DFT results

adsorbate-free GaN(101̄0), ordered monolayer of the alcohol C10H5F17O (R-OH → RO* + H*, R = 1H,1H,2H,2H-perfluorodecyl, H* on a surface anion), 2.43 molecules/nm², 2 per cell | BEEF-vdW on rev-vdW-DF2 geometries (remark: this kind of calculation missed its lab check; such changes were mostly too negative) | coating-induced vacuum level shift without band bending: -0.02 eV
H-capped diamond(111), each top C atom bonded to exactly one H, ordered monolayer of the alkyne C12H5F17 (C-H* + R-C≡CH → C-CH=CHR*, R = 1H,1H,2H,2H-perfluorodecyl), 3.65 molecules/nm², 2 per cell | BEEF-vdW on rev-vdW-DF2 geometries (remark: this kind of calculation missed its lab check; such changes were mostly too negative) | coating-induced vacuum level shift without band bending: 1.39 eV
adsorbate-free AlN(101̄0), ordered monolayer of the carboxylic acid C7HF5O2 (R-COOH → RCOO* + H*, R = pentafluorophenyl, H* on a surface anion), 3.24 molecules/nm², 2 per cell | r2SCAN+rVV10 on rev-vdW-DF2 geometries (remark: this kind of calculation missed its lab check; such changes were mostly too negative) | coating-induced vacuum level shift without band bending: -0.79 eV
pristine (111) facet of Ir, ordered monolayer of the amine C12H27N (R-NH2 → RNH2*, R = dodecyl), 5.24 molecules/nm², 1 per cell | rev-vdW-DF2 (remark: this kind of calculation missed its lab check; such changes were mostly too negative) | work-function modification Δϕ due to the coating: -3.71 eV
hexagonal La₂O₃, clean (0001) surface, ordered monolayer of the sulfonic acid C4H10O3S (R-SO3H → RSO3* + H*, R = butyl, H* on a surface anion), 3.74 molecules/nm², 2 per cell | rev-vdW-DF2 (remark: this kind of calculation missed its lab check; such changes were mostly too negative; includes a rearrangement of the surface) | coating-induced vacuum level shift without band bending: -0.74 eV
bare WC(0001), ending in W, ordered monolayer of the carboxylic acid C19H38O2 (R-COOH → RCOO* + ½ H2, R = octadecyl), 3.9 molecules/nm², 2 per cell | r2SCAN+rVV10 on rev-vdW-DF2 geometries (remark: this kind of calculation missed its lab check; such changes were mostly too negative; a carboxylate has bent over, and binds through its carbon too) | work-function modification Δϕ due to the coating: -1.55 eV
bare tetragonal SrTiO3(001), TiO2-ended, ordered monolayer of the amine C12H27N (R-NH2 → RNH2*, R = dodecyl), 4.95 molecules/nm², 3 per cell | r2SCAN+rVV10 on rev-vdW-DF2 geometries (remark: this kind of calculation missed its lab check; such changes were mostly too negative) | coating-induced vacuum level shift without band bending: -2.89 eV
pristine (100) facet of Cu, ordered monolayer of the alkyne C12H5F17 (R-C≡CH → RCC* + ½ H2, R = 1H,1H,2H,2H-perfluorodecyl), 2.25 molecules/nm², 1 per cell | BEEF-vdW on rev-vdW-DF2 geometries (remark: this kind of calculation missed its lab check; such changes were mostly too negative) | work-function modification Δϕ due to the coating: -0.19 eV
pristine (110) facet of Ta, ordered monolayer of the carboxylic acid C8H8O2 (R-COOH → RCOO* + ½ H2, R = benzyl), 4.35 molecules/nm², 2 per cell | rev-vdW-DF2 (remark: this kind of calculation missed its lab check; such changes were mostly too negative; a carboxylate has bent over, and binds through its carbon too) | work-function modification Δϕ due to the coating: -1.40 eV
pristine (111) facet of Rh, ordered monolayer of the phosphonic acid C11H26NO3P (R-PO(OH)2 → RPO3H* + ½ H2, R = 11-aminoundecyl), 4.02 molecules/nm², 1 per cell | BEEF-vdW on rev-vdW-DF2 geometries (remark: this kind of calculation missed its lab check; such changes were mostly too negative) | work-function modification Δϕ due to the coating: -1.86 eV
pristine (111) facet of Al, ordered monolayer of the alcohol C12H26O (R-OH → RO* + ½ H2, R = dodecyl), 3.63 molecules/nm², 1 per cell | r2SCAN+rVV10 on rev-vdW-DF2 geometries (remark: this kind of calculation missed its lab check; such changes were mostly too negative; a thicker slab binds a little more weakly) | work-function modification Δϕ due to the coating: -1.46 eV
adsorbate-free rutile-type SnO₂(110), ordered monolayer of the alcohol C18H38O (R-OH → RO* + H*, R = octadecyl, H* on a surface anion), 2.33 molecules/nm², 1 per cell | optB88-vdW on rev-vdW-DF2 geometries (remark: this kind of calculation missed its lab check; sensitive to the slab's thickness; such changes were mostly too negative) | coating-induced vacuum level shift without band bending: -1.23 eV
adsorbate-free rutile-type TiO₂(110), ordered monolayer of the phosphonic acid C2H7O3P (R-PO(OH)2 → RPO3H* + H*, R = ethyl, H* on a surface anion), 3.49 molecules/nm², 2 per cell | r2SCAN+rVV10 on rev-vdW-DF2 geometries (remark: this kind of calculation missed its lab check; sensitive to the slab's thickness; such changes were mostly too negative; protons moved, so the layer isn't quite the equation's product) | coating-induced vacuum level shift without band bending: -1.65 eV
bare (1̄11) surface of the monoclinic polymorph of ZrO₂, ordered monolayer of the thiol C11H25NS (R-SH → RS* + H*, R = 11-aminoundecyl, H* on a surface anion), 4.51 molecules/nm², 2 per cell | r2SCAN+rVV10 on rev-vdW-DF2 geometries (remark: this kind of calculation missed its lab check; such changes were mostly too negative; protons moved, so the layer isn't quite the equation's product) | coating-induced vacuum level shift without band bending: -0.27 eV
adsorbate-free RuO₂(110), ordered monolayer of the carboxylic acid C9H18O2 (R-COOH → RCOO* + H*, R = octyl, H* on a surface anion), 5.1 molecules/nm², 2 per cell | optB88-vdW on rev-vdW-DF2 geometries (remark: this kind of calculation missed its lab check; r2SCAN+rVV10's magnetism here may be an artefact; such changes were mostly too negative; noisy by about 0.05 eV; not every molecule is bonded to the surface; protons moved, so the layer isn't quite the equation's product; without spin, though the layer may be magnetic) | work-function modification Δϕ due to the coating: -1.27 eV
pristine (110) facet of W, ordered monolayer of the carboxylic acid C7H5F9O2 (R-COOH → RCOO* + ½ H2, R = 1H,1H,2H,2H-perfluorohexyl), 2.83 molecules/nm², 1 per cell | BEEF-vdW on rev-vdW-DF2 geometries (remark: this kind of calculation missed its lab check; such changes were mostly too negative; a carboxylate has bent over, and binds through its carbon too) | work-function modification Δϕ due to the coating: 0.11 eV
adsorbate-free rutile-type GeO₂(110), ordered monolayer of the sulfonic acid C12H26O3S (R-SO3H → RSO3* + H*, R = dodecyl, H* on a surface anion), 4.2 molecules/nm², 3 per cell | optB88-vdW on rev-vdW-DF2 geometries (remark: this kind of calculation missed its lab check; sensitive to the slab's thickness; such changes were mostly too negative; not every molecule is bonded to the surface) | coating-induced vacuum level shift without band bending: -1.19 eV
adsorbate-free ZrN(100), ordered monolayer of the thiol C4H10S (R-SH → RS* + ½ H2, R = butyl), 3.18 molecules/nm², 1 per cell | rev-vdW-DF2 (remark: this kind of calculation missed its lab check; such changes were mostly too negative) | work-function modification Δϕ due to the coating: 0.76 eV
bare TiN(100), ordered monolayer of the phosphonic acid C7H9O3P (R-PO(OH)2 → RPO3H* + ½ H2, R = benzyl), 4.48 molecules per nm², 2 per cell | BEEF-vdW on rev-vdW-DF2 geometries (remark: this kind of calculation missed its lab check; such changes were mostly too negative) | work-function modification Δϕ due to the coating: 0.71 eV
pristine (111) facet of Au, ordered monolayer of the alkyne C12H5F17 (R-C≡CH → RCC* + ½ H2, R = 1H,1H,2H,2H-perfluorodecyl), 3.43 molecules/nm², 1 per cell | r2SCAN+rVV10 on rev-vdW-DF2 geometries (remark: this kind of calculation missed its lab check; such changes were mostly too negative; without the herringbone reconstruction) | work-function modification Δϕ due to the coating: -0.37 eV
pristine (010) surface of β-Ga₂O₃, ordered monolayer of the alcohol C10H5F17O (R-OH → RO* + H*, R = 1H,1H,2H,2H-perfluorodecyl, H* on a surface anion), 2.91 molecules/nm², 2 per cell | BEEF-vdW on rev-vdW-DF2 geometries (remark: this kind of calculation missed its lab check; such changes were mostly too negative) | coating-induced vacuum level shift without band bending: -0.12 eV
pristine (111) facet of Ni, ordered monolayer of the phosphonic acid C8H19O3P (R-PO(OH)2 → RPO3* + H2, R = octyl), 3.21 molecules/nm², 1 per cell | BEEF-vdW on rev-vdW-DF2 geometries (remark: this kind of calculation missed its lab check; such changes were mostly too negative) | work-function modification Δϕ due to the coating: -0.78 eV
bare wurtzite ZnO(10-10), ordered monolayer of the phosphonic acid C11H25O4P (R-PO(OH)2 → RPO3H* + H*, R = 11-hydroxyundecyl, H* on a surface anion), 3.98 molecules per nm², 2 per cell | BEEF-vdW on rev-vdW-DF2 geometries (remark: this kind of calculation missed its lab check; such changes were mostly too negative; a proton has passed between the heads, so the equation gives their average form) | coating-induced vacuum level shift without band bending: 0.91 eV
pristine (0001) facet of Ru, ordered monolayer of the thiol C6H5F9S (R-SH → RS* + ½ H2, R = 1H,1H,2H,2H-perfluorohexyl), 2.27 molecules/nm², 1 per cell | r2SCAN+rVV10 on rev-vdW-DF2 geometries (remark: this kind of calculation missed its lab check; such changes were mostly too negative) | work-function modification Δϕ due to the coating: -1.12 eV
pristine α-Al₂O₃(11̄02), ordered monolayer of the phosphonic acid C12H27O3P (R-PO(OH)2 → RPO3H* + H*, R = dodecyl, H* on a surface anion), 2.74 molecules/nm², 2 per cell | rev-vdW-DF2 (remark: this kind of calculation missed its lab check; such changes were mostly too negative; protons moved, so the layer isn't quite the equation's product) | coating-induced vacuum level shift without band bending: -0.23 eV
bare Nb(110), ordered monolayer of the thiol C12H26S (R-SH → RS* + ½ H2, R = dodecyl), 4.34 molecules per nm², 1 per cell | rev-vdW-DF2 (remark: this kind of calculation missed its lab check; such changes were mostly too negative) | work-function modification Δϕ due to the coating: -2.13 eV
adsorbate-free RuAl(110), ordered monolayer of the amine C18H39N (R-NH2 → RNH2*, R = octadecyl), 5.32 molecules/nm², 2 per cell | BEEF-vdW on rev-vdW-DF2 geometries (remark: this kind of calculation missed its lab check; r2SCAN+rVV10's magnetism here may be an artefact; such changes were mostly too negative; its size may be too small, as electrons may leak into the layer) | work-function modification Δϕ due to the coating: -3.05 eV
bare Pt(111), ordered monolayer of the amine C10H6F17N (R-NH2 → RNH2*, R = 1H,1H,2H,2H-perfluorodecyl), 3 molecules per nm², 1 per cell | optB88-vdW on rev-vdW-DF2 geometries (remark: this kind of calculation missed its lab check; such changes were mostly too negative; noisy by about 0.05 eV) | work-function modification Δϕ due to the coating: -1.32 eV
bare NiAl(110), ordered monolayer of the phosphonic acid C11H25O3P (R-PO(OH)2 → RPO3H* + ½ H2, R = undecyl), 4.33 molecules per nm², 1 per cell | BEEF-vdW on rev-vdW-DF2 geometries (remark: this kind of calculation missed its lab check; such changes were mostly too negative) | work-function modification Δϕ due to the coating: -1.84 eV
bare (001) surface of the monoclinic polymorph of HfO₂, ordered monolayer of the carboxylic acid C12H25NO2 (R-COOH → RCOO* + H*, R = 11-aminoundecyl, H* on a surface anion), 3.79 molecules/nm², 1 per cell | r2SCAN+rVV10 on rev-vdW-DF2 geometries (remark: this kind of calculation missed its lab check; such changes were mostly too negative; the surface may rebuild to a lower form; includes a rearrangement of the surface) | coating-induced vacuum level shift without band bending: -2.83 eV
pristine (0001) facet of Re, ordered monolayer of the thiol C12H26S (R-SH → RS* + ½ H2, R = dodecyl), 4.36 molecules/nm², 2 per cell | optB88-vdW on rev-vdW-DF2 geometries (remark: this kind of calculation missed its lab check; such changes were mostly too negative; noisy by about 0.05 eV) | work-function modification Δϕ due to the coating: -1.61 eV
pristine (0001) facet of Ti, ordered monolayer of the amine C12H27N (R-NH2 → RNH2*, R = dodecyl), 5.39 molecules/nm², 2 per cell | BEEF-vdW on rev-vdW-DF2 geometries (remark: this kind of calculation missed its lab check; r2SCAN+rVV10's magnetism here may be an artefact; such changes were mostly too negative; without spin, though the layer may be magnetic; its size may be too small, as electrons may leak into the layer) | work-function modification Δϕ due to the coating: -2.67 eV